Simulation summary

Pd2Au (space group I4/mmm), gallium replacing gold, site fraction 1/9 by BEEF-vdW => density of states within about 0.4 eV of the Fermi energy 1.082 states/eV per atom
ZnV2O6 (space group Amm2), (110) surface, 3.7 Å film by OFR2 => ionisation energy 7.4 eV